| formula | symmetry | system | method | result |
|---|---|---|---|---|
| MnPtNi<sub>6</sub> | Pmm2, No. 25 | cell parameters taken from MnCoNi<sub>6</sub> | DFT-PBEsol | density of states within about 0.2 eV of the Fermi energy 1.401 states/eV per atom; spin polarisation near the Fermi level -38.72 %; largest atomic spin magnetic moment 3.078 Bohr magnetons |
| β-Sn-type indium monoantimonide | - | - | r2SCAN+D3(BJ) | density of states within about 0.2 eV of the Fermi energy 0.378 states/eV per atom; mean magnitude of the group velocity on the Fermi surface 12.75 10⁵ m/s |
| B2 PdIn | - | external pressure of 7.5 GPa | rSCAN | density of states within about 0.2 eV of the Fermi energy 0.298 states/eV per atom; mean magnitude of the group velocity on the Fermi surface 11.93 10⁵ m/s |
| Hf2Ni2GeSi3 | Pm | - | DFT (r2SCAN) | density of states within about 0.2 eV of the Fermi energy 0.507 states/eV per atom |